Computed values

Al2 N7 Sc2 Y3 (I4/mmm) by PET-OMat-S+D3(BJ) (machine-learned potential) (remark: without LO-TO splitting) → highest optical phonon frequency at Γ 809 cm^-1
Ag1 Al1 Si1 Te4 (I-4) by PET-OMAD-S (machine-learned potential) (remark: without LO-TO splitting) → highest optical phonon frequency at Γ 362 cm^-1